DFT (r2SCAN) predicts that the (101) surface of NiAlNO (space group P4/nmm) (12.5 Å film) has a mean nearest-neighbour distance of 1.864 Å, a film thickness t from the outermost nuclear positions of 10.57 Å and a shortest interatomic distance of 1.832 Å.
DFT (r2SCAN) gives WNb(111) surface (space group Fd-3m, No. 227) (18.5 Å film) a mean nearest-neighbour distance of 2.720 Å, a film thickness t from the outermost nuclear positions of 17.30 Å and a shortest interatomic distance of 2.611 Å.
DFT (r2SCAN) predicts that Ni2Co(001) surface (space group C2/c, No. 15) (12.0 Å film) has a mean nearest-neighbour distance of 2.418 Å, a film thickness t from the outermost nuclear positions of 9.980 Å and a shortest interatomic distance of 2.385 Å.
DFT (r2SCAN) predicts that AlTa2(101) surface (space group I4/mcm, No. 140) (17.8 Å film) has a mean nearest-neighbour distance of 2.649 Å, a film thickness t from the outermost nuclear positions of 16.43 Å and a shortest interatomic distance of 2.552 Å.
hybrid DFT (HSE06) predicts that AcCsS2(11-20) surface (space group R-3m, No. 166) (6.6 Å film) has a mean nearest-neighbour distance of 3.048 Å, a film thickness t from the outermost nuclear positions of 4.821 Å and a shortest interatomic distance of 2.831 Å.
DFT-PBEsol predicts that the (110) surface of CrAl (space group Imma) (3.7 Å film) has a mean nearest-neighbour distance of 2.356 Å, a film thickness t from the outermost nuclear positions of 3.009 Å and a shortest interatomic distance of 2.166 Å.
DFT (r2SCAN) predicts that the (110) surface of Mg3Au2Zn2 (space group Cmmm) (11.9 Å film) has a mean nearest-neighbour distance of 2.661 Å, a film thickness t from the outermost nuclear positions of 10.89 Å and a shortest interatomic distance of 2.437 Å.
DFT (r2SCAN) gives the (10-10) surface of Li2IrSi3 (space group P63/mmc) (8.6 Å film) a mean nearest-neighbour distance of 2.504 Å, a film thickness t from the outermost nuclear positions of 7.273 Å and a shortest interatomic distance of 2.346 Å.